First-principles data

At the DFT (PBEsol) level, GeSiN2O (Cm) shows a static dielectric constant ε0 of 6.9.

At the DFT (PBE) level, Al₃PAs₂ (I-4m2) (under uniaxial strain of -2.25% in the [100] direction, other dimensions fixed) shows a static dielectric constant ε0 of 11.0.

Experimentally, ZrO2 (P42/nmc) has a static permittivity of 26 (tetragonal, ceramic, 298 K, at 100 kHz). At the DFT-LDA level, t-zirconium dioxide shows a static dielectric constant ε0 of 40.4.

At the BLYP level, ZrTiCo₂Bi₂ (P-4m2) (lattice fixed to that of ZrTiCo₂Sb₂) (remark: doubtful) shows a static dielectric constant ε0 of 33.1.